Simulation summary

hydroxylated monoclinic HfO2(-111), with 2.3 terminal OH and 2.3 bridging OH per nm², HfCl4 adsorbed on a full inhibitor layer of aniline (bound by aniline + OH* → C6H6N* + H2O; 4.6 per nm²), less one molecule per cell,, 1.31 nm² cell
functional: transition-state theory on r²SCAN+rVV10
remark: not checked against measurements; with estimated vibrations
Arrhenius activation energy for molecular desorption (250 °C): 0.59 eV
log10 of the desorption prefactor of the molecularly adsorbed species in s⁻¹ at 250 °C: 18.4
log10 k$_{des}$ (k$_{des}$ in s⁻¹) for desorption of the intact molecule at 150 °C: 11.4
log10 k$_{des}$ (k$_{des}$ in s⁻¹) for desorption of the intact molecule at 250 °C: 12.7